DFT results

Si(111) with every top Si atom bearing a single F, etch step (*Si)2SiF2 → the surface without it + SiF2(g) (SiF2 leaving; once the site has reacted with 1 F2), 1.15 nm² surface cell
functional: r2SCAN+rVV10
remark: this method missed its lab check on barriers; a lower path may exist; an adsorbed atom starts beneath the surface
activation energy barrier: 2.50 eV